{"compound": "amorphous SiO₂ (OH/Si = 1/6, modeled as Si₃₆O₇₅H₆)", "system": "reaction Si-OH + HCl → Si-Cl + H2O of one molecule with one Si-OH bond, at a 1.62 Å scissile bond chosen as representative, where the attacked silicon has 4 O ligands and the leaving oxygen binds 1 H and 1 Si at 122° to the bond", "method": "transition-state theory on r2SCAN+rVV10", "remark": "not checked against measurements; the glass is a bond-switching model; may be several orders of magnitude too high; leaves out any barrier to the bond's final parting; no tunnelling or back reaction", "log₁₀ k (k in s⁻¹, from the reactant complex, 25 °C)": -12.4, "log₁₀ of the pseudo-first-order rate constant per bond in s⁻¹, in equilibrium with gas at 1 bar and 25 °C": -13.3}
{"compound": "loss of C₂H₅* from Zn(C₂H₅)* to leave Zn* on the Rh(111) facet", "method": "r2SCAN+rVV10//rev-vdW-DF2", "remark": "the same calculation in rev-vdW-DF2 missed its lab check; the slab's lower magnetic state isn't used", "E_TS − E_IS, with the adsorbed reactant as initial state [eV]": 0.36}
{"compound": "aqueous cleavage of the Si-As bond of SiH2(OH)-AsH2 (a cluster model of arsenic-doped silicon) by HF2⁻", "system": "1 M etchant, 3 more waters treated explicitly, associative channel", "method": "B3LYP-D4/C-PCM", "remark": "this method missed its lab check", "G(top) − G(bottom) at 25 °C for the two points that set the ωB97M-V barrier [kJ/mol]": 53.7}
{"compound": "gas-phase reaction Al(CH2CHCH2)I2 → AlHI2 + CH2CCH2", "method": "rev-vdW-DF2//PBE0-D3(BJ)", "remark": "the same calculation in ωB97M-V missed its lab check on main-group barriers", "ΔH‡(298 K), single step [kJ/mol]": 161.7}
{"compound": "Ca and Ti co-doped wurtzite AlN (8.33% and 8.33% of cation sites, respectively)", "system": "(0001) film, -2% biaxial strain, one Al₄₀Ca₄Ti₄N₄₈ SQS", "method": "DFT (r2SCAN)", "remark": "the same calculation in r2SCAN+rVV10 missed its lab check", "thickness-extensional coupling factor squared, k_t² [%]": 4.1}
{"compound": "electron-induced gas-phase heterolytic cleavage of SiH₃(NiPr₂) to SiH₃⁻ and NiPr₂⁺ with rearrangement of the cation", "method": "PBE0-D3(BJ)//ωB97X-D3(BJ)", "remark": "not checked against measurements", "thermochemical threshold at 0 K [eV]": 7.39}
{"compound": "reaction Cu(dmap)2* → Cu(CH3N(CH3)CH2CH(CH2)O)(dmap)* + H* on Al-terminated θ-CuAl2(001) precovered with 1.6 dmap per nm²", "system": "1.83 nm² cell, dmap: 1-dimethylamino-2-propoxide", "method": "rev-vdW-DF2", "remark": "this method missed its lab check on clean surfaces' barriers; the surface itself rearranges; the layer rearranges into a higher form than its reference, and a lower one may exist; a lower path, on which other bonds change too, may exist; it binds differently on the clean surface", "transition-state destabilisation relative to the clean surface, both energies referenced to the gas (positive = less stable) [eV]": 1.94}
{"compound": "gas-phase protolysis Rh(CH2CHCH2)3 + HN(CH3)2 → Rh(CH2CHCH2)2(N(CH3)2) + CH3CHCH2", "method": "ωB97X-D3(BJ)", "molar activation entropy from infinitely separated reactants along the singlet reaction path at 1 bar and 298 K [J/(mol K)]": -191.2, "ΔZPE‡ (singlet, relative to separated reactants) [kJ/mol]": -7.4}
{"compound": "clean C54-TiSi₂(001)", "system": "reaction MoCl5 → MoCl4* + Cl* at a full inhibitor layer of trimethoxy(propyl)silane (bound by Si(nPr)(OMe)3 → SiC5H13O2* + CH3O*; 1.3 per nm²), 1.57 nm² supercell, gas pressure 10 Pa", "method": "transition-state theory on r2SCAN+rVV10", "remark": "not checked against measurements; an unconfirmed saddle; other bonds change too; the inhibitors move aside, over an unknown barrier; the product can fall back, so it assumes a further step that takes 1 s; the slab has a lower form; with estimated vibrations", "log10 of the net rate per site in s⁻¹ at 250 °C, ignoring competing reactions": 3.8, "log10 of the net rate per site in s⁻¹ at 400 °C, ignoring competing reactions": 3.5, "log10 of the net rate per site in s⁻¹ at 550 °C, ignoring competing reactions": 3.2}
{"compound": "TiH(NH₂)F* fragmentation step giving TiHF* + NH₂* on a TiN(100) slab with an N/Ti mixed termination", "method": "rev-vdW-DF2", "remark": "this method missed its lab check", "E_TS − E_IS, with the adsorbed reactant as initial state [eV]": 1.58}
{"compound": "hexagonal wurtzite ZnO(0001) surface hydroxylated with 5.6 bridge-bonded OH per nm²", "system": "reaction O-H* + Sn(OMe)4 → O-Sn(OMe)3* + MeOH (first ligand exchange), surface supercell of 1.08 nm²", "method": "HSE06-D3(BJ)//r2SCAN+rVV10", "remark": "r2SCAN+rVV10 missed its lab check on barriers; the polar slab has an unscreened field", "E_TS − E(separated reactants) [eV]": -2.66, "reverse barrier height with respect to the products in their adsorbed state [eV]": 0.07}
{"compound": "a-InGaZnO (In:Ga:Zn = 1:3:2)", "system": "In atom (neighbours O at 2.05, 2.06, 2.15, 2.20 and 2.33 Å; nearest metal Ga at 3.17 Å; 5.07 Å from the defect) at an O vacancy (charge +1; the missing O was bonded to 2 Ga and 1 Zn; nearest metals Ga at 1.8 Å, Ga at 1.9 Å, Zn at 2.7 Å, Ga at 3.5 Å and Zn at 3.6 Å)", "method": "LAK on r2SCAN geometries", "remark": "a learned potential made the glass; this form is never the stable one in HSE06", "atomic s spin population ρ_s in the PAW sphere [electrons]": 0.002, "p component of the local spin magnetization in the PAW sphere [electrons]": 0.003, "d component of the site-projected spin magnetisation (PAW sphere) [electrons]": 0.001}
{"compound": "a-InGaZnO (In:Ga:Zn = 3:1:2)", "system": "O atom (bonded to 1 In, 1 Ga and 2 Zn at 1.95 to 2.24 Å), defect-free quenched configuration #2", "method": "DFT (r2SCAN)", "remark": "such values missed their lab check; a learned potential made the glass", "electric quadrupole coupling constant C_Q of the O-17 nucleus [MHz]": 1.45, "quadrupolar asymmetry parameter η_Q": 0.82}
{"compound": "amorphous In-Ga-Zn oxide (In:Ga:Zn = 3:1:1)", "system": "In atom (bonded to 6 O; 3.88 Å from the defect) at an O vacancy (charge +2; the missing O was bonded to 2 In, 1 Ga and 1 Zn; nearest metals Zn at 2.1 Å, In at 2.4 Å, Ga at 2.5 Å, In at 2.7 Å and Zn at 3.3 Å)", "method": "DFT (r2SCAN)", "remark": "such values missed their lab check, which had only other elements; a learned potential made the glass; includes a lasting rearrangement of the glass", "QCC C_Q for In-115 [MHz]": 128, "quadrupolar asymmetry parameter η_Q": 0.69}
{"compound": "Si-doped rutile TiO₂ (1 Si replacing Ti in 8 formula units)", "system": "(101) film coherently strained to RuO₂, space group P-1, ideal rutile axes", "method": "DFT (LDA)", "remark": "not checked against measurements", "unit cell parameter a [Å]": 4.550, "cell length b [Å]": 4.430, "unit cell parameter c [Å]": 2.900, "V/f.u. [Å^3]": 29.23, "maximum absolute deviation of the lattice angles α, β, γ from 90° [°]": 0.1}
{"compound": "amorphous Si₂N₂O network", "system": "one Kr atom, one simulation cell's bottleneck, Si6N5O1 ring, centered 1.81 Å from the closest atom of the pristine glass, closest contact Kr···N = 2.46 Å", "method": "r2SCAN on r2SCAN+rVV10 geometries", "remark": "not checked against measurements; a learned potential made the glass", "E_a for permeation (highest transition state on the easiest route through the glass vs. the free gas) [eV]": 6.32, "overall diffusion barrier along the optimal minimum-energy path (MEP) through the glass, referenced to the lowest-energy site [eV]": 4.56}
{"compound": "TiCl₄ on the 2×1 reconstructed Ge(100) surface terminated by one Cl per dimer atom", "system": "molecular adsorption, coverage 0.78 nm⁻²", "method": "RPBE-D3//r2SCAN+rVV10", "remark": "not checked against measurements", "adsorption energy, negative when adsorption is favourable [eV]": -0.28}
{"compound": "Al at the Σ7 (0001) twist grain boundary in hcp Ru", "system": "areal solute density 1/1.33 nm⁻²", "method": "RPBE", "remark": "the same calculation in r2SCAN missed its lab check", "min E_seg vs. substitutional solute in bulk Ru (E_seg < 0: segregation favored) [eV]": -0.52}
{"compound": "reaction Ir(acac)(CO)2(g) → Ir(s) + C2H4(g) + 1/2 C2H2(g) + 4 CO(g) + H2(g)", "system": "acac: acetylacetonate", "method": "CCSD(T) with measured sublimation enthalpies", "enthalpy of reaction at 298 K [eV]": 4.11}
{"compound": "a 3-atom Mn cluster on α-cristobalite SiO2(101) with 4.9 single silanols per nm²", "system": "unreacted with the surface", "method": "DFT-PBEsol", "remark": "the same calculation in r2SCAN+rVV10 missed its lab check; rests on an intact structure that is metastable against reacting with the surface", "energy of the heaped or upright form less the flat-lying form [eV]": -0.37}
{"compound": "the reaction Si3H8* → SiH3SiH2SiH2* + H* on Si-terminated TiSi(210) (axes b < c < a)", "method": "rev-vdW-DF2", "remark": "it probably has a faster way to split", "Si-H bond length in the transition state (breaking bond) [Å]": 1.76, "modulus of the imaginary harmonic frequency of the transition structure on a rigid slab [cm-1]": 372, "Bader charge on the adsorbate in the transition state (net) [e]": -1.28, "zero-point energy contribution to the forward activation barrier [eV]": -0.09}
{"compound": "amorphous HfO₂ with 6.7×10¹⁴ OH/cm²", "system": "reaction [C4H11O3P]* + Ru(tmm)(CO)3 → [C4H11O3P]Ru(tmm)(CO)2* + CO (Ru(tmm)(CO)3 = tricarbonyl(trimethylenemethane)ruthenium) at a full inhibitor layer of butylphosphonic acid (bound by BuPO3H2 + OH* → PC4H10O3* + H2O; 3.3 per nm²), supercell area of 1.19 nm²", "method": "r2SCAN+rVV10", "remark": "one patch of a glass that a learned potential made", "Bader partial charge on the reacting O atom in the transition-state structure [e]": -1.47, "Bader partial charge on the reacting Ru atom in the transition-state structure [e]": 0.88, "Bader partial charge on the reacting C atom in the transition-state structure [e]": 1.16}
{"compound": "gas-phase dissociative ionization e⁻ + MoCl3(OtBu) → MoCl3 + OtBu⁺ (rearranged) + 2 e⁻", "method": "ωB97M-V//ωB97X-D3(BJ)", "remark": "not checked against measurements", "thermochemical threshold at 0 K [eV]": 9.24}
{"compound": "the aqueous cleavage of the Si-N bond of Si(NH2)2(OH)-N(SiH3)2 (a cluster model of silicon nitride) by OH⁻", "system": "3 further explicit waters, etchant at 1 mol/L, associative path", "method": "ωB97M-V/C-PCM//B3LYP-D4", "remark": "this method missed its lab check", "reactant-complex free energy at 25 °C, referenced to the free reactants [kJ/mol]": -3.0, "G(TS1) − G(separated reactants) for Si–O formation at 25 °C [kJ/mol]": 50.6, "ΔG(INT) vs. separated reactants (adduct, 25 °C) [kJ/mol]": 23.0, "free energy of the second transition state (Si–N bond breaking) relative to the isolated reactants at 25 °C [kJ/mol]": 56.2, "ΔG of the product complex vs. separated reactants (25 °C) [kJ/mol]": -21.4}